| crystal | symmetry | system | method | remark | result |
|---|---|---|---|---|---|
| Nb (columbium) | #229 | Sn on Nb's site at the 1/2⟨111⟩ edge dislocation, 1/2⟨111⟩(110) slip system, dislocation line along ⟨112⟩, one defect every 8.0 Å along the dislocation | GGA-PBEsol | - | distance from Sn to its nearest atom (in the bulk) 2.91 Å; Löwdin charge of Sn (in the bulk) -0.38 e |
| OH⁻ attack on a Zn(OH)(H2O)2-SH cluster representing ZnS with Zn–S bond rupture in aqueous medium | - | hydrolysis in 1 M etchant with 3 extra explicit solvent waters | ωB97M-V/C-PCM//B3LYP-D4 | this method missed its lab check; the metal has fewer neighbors than in many solids, so may react far more easily than its film; the metal may hold too few waters; ωB97M-V's barriers on metals are below measured ones | Gibbs energy barrier at 25 °C (largest rise from the reactants or any minimum reached first) 65.8 kJ/mol; log10 of the Eyring rate per bond in s⁻¹ (25 °C, 1 mol/L of etchant) 1.3 |
| Y2O3 | Ia-3 | bixbyite-type structure, in tension along [100], other stresses relaxed | GGA-PBEsol | past the first instability in r2SCAN | true tensile stress (at 20% tensile strain) 36.3 GPa; true tensile stress (at 21.9% tensile strain) 38.7 GPa |
| second transition state in the aqueous cleavage of the Si-O bond of Si(OSi(OH)3)(OH)2-OSi(OH)3 (a cluster model of SiO2) by water (helped by H3PO4) | - | 3 further explicit waters, etchant at 1 mol/L, associative path; at this point: Si-O breaks and 2 H transfers | ωB97M-V/SMD//B3LYP-D4 | - | Si-O Wiberg bond order (bond to the leaving group) 0.36; intrinsic atomic orbital charge on the central Si 1.90 e; intrinsic atomic orbital charge on the leaving O -0.86 e |
| Mg3CdTe4 | #215 | Hf replacing Cd (HfCd), alloy with ordered site occupancies | HSE | - | distance from the Hf atom to its nearest neighbour, Te (charge +1) 2.82 Å; displacement of the Hf atom from the lattice site (charge +1) 0.00 Å |
| surface reaction cyclo[C(CH)CHCHCHCH]* → CHCHCHCHCCH* over the Hf/N-terminated (100) plane of HfN | - | - | rev-vdW-DF2 | this method missed its lab check | activation barrier from the adsorbed reactant 1.45 eV |
| In-Ga-O in the amorphous phase (In:Ga at. ratio 3:1) | - | O atom (bonded to 4 In; 2.64 Å from the defect) at an O vacancy holding one H (charge +1; as H on metal; the missing O was bonded to 3 In and 1 Ga; nearest metals In at 2.1 Å, Ga at 2.2 Å, In at 2.2 Å, In at 2.5 Å and In at 3.4 Å) | r²SCAN | not checked against measurements; a learned potential made the glass; without the cell's charged background, about 0.2 eV higher per unit of positive charge; with the core hole its sign may differ | initial-state O 1s binding-energy shift (relative to its element's mean in the defect-free film) 0.25 eV; initial-state O 1s binding-energy shift (relative to the same atom without the defect) 0.12 eV |
| hydroxylated m-ZrO2(-111) at a bridging OH coverage of 4.5 nm⁻² | - | surface Zr atom (bonded to 6 O, and to N of the adsorbate; 1.3 Å below the adsorbate-free surface's top heavy atom) beside intact adsorbed (3-aminopropyl)triethoxysilane, coverage 0.75 × 10¹⁴ cm⁻² | r²SCAN on r²SCAN+rVV10 geometries | a bond of the surface opens | Bader charge of Zr (ground state) 2.66 e; Bader charge of Zr (with the core hole, counting its charge) 2.69 e |
| non-crystalline In–Ga–Zn oxide with [In]:[Ga]:[Zn] = 1:4:1 | - | O atom (neighbours Ga at 1.87 Å (which has 4 O), Ga at 1.89 Å (5 O), Ga at 2.14 Å (6 O)), defect-free, melt-quenched sample 6, broadened by 1 eV, energy scale aligned to the experimental peak of ZnO | r²SCAN with a full core hole | not checked against measurements; a learned potential made the glass | peak cross-section of the O K-edge absorption (1st of 4 peaks) 1.09 Mb; peak cross-section of the O K-edge absorption (2nd of 4 peaks) 0.70 Mb; peak cross-section of the O K-edge absorption (3rd of 4 peaks) 0.71 Mb; peak cross-section of the O K-edge absorption (4th of 4 peaks) 0.40 Mb |
| 4H-carborundum | #186 | defect pair of vanadium replacing Si and Mg replacing Si, ground-state configuration in each charge state | r²SCAN | not checked against measurements | lowest principal value of the elastic dipole (positive if it expands the crystal) (charge 0) 9.3 eV; middle principal value of the elastic dipole (positive if it expands the crystal) (charge 0) 12.8 eV; highest principal value of the elastic dipole (positive if it expands the crystal) (charge 0) 18.4 eV |
| InP (space group F-43m) doped with 3.1×10²⁰ cm⁻³ Tl occupying 1.56% of the In sublattice | - | periodically arranged neutral impurities, cell dimensions from r2SCAN+rVV10 for the undoped crystal, no spin-orbit interaction | TASK on r²SCAN geometries | the same calculation in HSE06 missed its lab check | calculated change in the band gap on doping (between the host-like band edges) -0.058 eV |
| fluorinated monoclinic HfO2(-111) with a surface F density of 18.3 × 10¹⁴ cm⁻² | - | Al atom (bonded to O and 2 C, and to F of the surface) of intact adsorbed AlMe2(OiPr), coverage 0.76 × 10¹⁴ cm⁻² | HSE06 ΔSCF on r²SCAN+rVV10 geometries | not checked against measurements; the surface is metastable, as it has a lower form; a bond of the surface opens | core-level Al 2p3/2 binding-energy shift (relative to Al bonded to O and 2 C in gaseous AlMe2(OiPr)) 0.89 eV |
| N on Si's site near the interface of SiO2 on Si(001) (model 2) | - | 3.1 Å into the Si from interface 1 | r²SCAN | one site in one model; the same calculation in HSE06 missed its lab check | transition level above valence band of Si (0/-1) 0.66 eV |
| outward migration of atomic nitrogen at the aluminum-terminated (100) surface of NiAl | - | 7 N adatoms per cell (10.6 per nm²), the least tightly bound one going from its lowest-energy absorbed state 2.15–4.3 Å deep to the lowest-energy one up to 2.15 Å deep, the rest staying on the surface | rev-vdW-DF2 | not checked against measurements; not the effective barrier, as the route passes a lower minimum that would trap the atom | energy of the saddle point relative to the starting site (without zero-point energy) 2.76 eV |
| Cl-substituted α-Ga2O3 (R-3c) ([Cl] = 1.3×10²¹ cm⁻³, 2.08% of O sites) | - | periodic neutral impurities, r2SCAN lattice of the undoped host, spin-orbit coupling neglected | TASK on r²SCAN geometries | not checked against measurements | Fermi level above the conduction band edge (undoped host with as many electrons in jellium) 1.214 eV |
| β-trisilicon tetranitride | - | Hf-C pair (HfSi–CSi), charge 0, atom: Hf with 5 N at 2.00 to 2.37 Å, part of the defect | HSE06 ΔSCF on r²SCAN geometries | such values missed their lab check, which had only other elements; the frozen core may make Hf's shifts 10 to 20% too large | core-level Hf 4f binding-energy shift (relative to Hf on Si's site at charge 0) 0.34 eV |
| one P atom interacting with a free-standing 1H-WS2 monolayer containing one V_S on its top face | - | where it lands from above | RPBE-D3(0) on r²SCAN+rVV10 geometries | - | net spin moment 1 μB |
| OH-terminated α-Al2O3(0001) with terminal and bridging OH densities of 5.1 and 5.1 nm⁻², respectively | - | surface O atom (bonded to 2 H and Al; donating an H bond to O; 0.1 Å below the adsorbate-free surface's top heavy atom) beside intact adsorbed aniline, coverage 0.73 × 10¹⁴ cm⁻² | r²SCAN+rVV10 | at best metastable, as a reacted form is lower; a bond of the surface opens | shortest bond length O-H 0.97 Å; longest bond length O-H 1.01 Å; bond length O-Al 2.02 Å; hydrogen-bond length from H to its acceptor (donated to O) 1.69 Å |
| wurtzite aluminium nitride | #186 | vacancy-Ge pair (VN–GeAl), N↑ − N↓ equivalent to 1 μB at q = -1 and 0 μB at q = -2, higher-lying local minimum at q = -2 | HSE | one charge is never the lowest (negative U); such values missed their lab check | emission width at 0 K (hole capture at charge -2) 0.48 eV |
| amorphous In-Ga oxide (In:Ga = 1:1) | - | Ga atom (bonded to 4 O at 1.82 to 1.89 Å), defect-free, quenched sample 7 | r²SCAN | such values missed their lab check; a learned potential made the glass | quadrupole coupling C_Q of ⁷¹Ga 12.6 MHz; field-gradient asymmetry η 0.56 |
| non-crystalline In–Ga–Zn oxide with [In]:[Ga]:[Zn] = 5:1:6 | - | Zn atom (bonded to 5 O at 1.99 to 2.27 Å) (the higher in coupling of 2 such), sample 6, generated by quenching, no defect introduced | HSE06 on r²SCAN geometries | such values missed their lab check; a learned potential made the glass | quadrupole coupling C_Q of ⁶⁷Zn 14.3 MHz |
| HfZrO4 | Pc | Ag on Hf's site, net spin 0 μB at charge -1 and 1 μB at charge -2 | DD-r²SCAN | such values missed their lab check | relaxation energy (charge -1, from the geometry of charge -2) 1.02 eV; Huang Rhys factor (charge -1, from the geometry of charge -2) 21; effective phonon energy (charge -1, along the -1/-2 configuration coordinate) 42 meV; relaxation energy (charge -2, from the geometry of charge -1) 1.17 eV; Huang Rhys factor (charge -2, from the geometry of charge -1) 25; effective phonon energy (charge -2, along the -1/-2 configuration coordinate) 42 meV |
| the product complex of the gas-phase protolysis MoHCp(CO)3 + HCl → MoHCl(CO)3 + CpH | - | singlet | ωB97X-D3(BJ) | - | Mo-C distance (bond that the reaction breaks) 2.25 Å; Mo-C Mayer bond order (bond that the reaction breaks) 2.49; H-Cl distance (bond that the reaction breaks) 2.52 Å; H-Cl Mayer bond order (bond that the reaction breaks) 0.03; Mo-Cl distance (bond that the reaction forms) 2.52 Å; Mo-Cl Mayer bond order (bond that the reaction forms) 0.88 |
| aqueous cleavage of the Si-O bond of SiH2(SiH3)-OH (a cluster model of silicon) by water (helped by H3PO4) | - | plus 3 explicit H2O, etchant conc. 1 M, proceeding associatively | r²SCAN-D4/SMD//B3LYP-D4 | this method missed its lab check | Gibbs energy of the reactant complex relative to the separated reactants (25 °C) 19.5 kJ/mol; Gibbs energy of the intermediate relative to the separated reactants (adduct, 25 °C) 62.5 kJ/mol; Gibbs energy of the second transition state relative to the separated reactants (Si-O breaks and H transfer, 25 °C) 57.3 kJ/mol; Gibbs energy of the product complex relative to the separated reactants (25 °C) 12.7 kJ/mol |